Crystal, Symmetry, Method, Remark, Result
SrPbNb2O8, C2/m, SevenNet-0 (machine-learned potential), without LO-TO splitting, ω_max(Γ) 884 cm^-1
BeSnPAs, "Cc, No. 9", LAK, -, harmonic average of the effective mass of holes over crystal directions 0.235 m0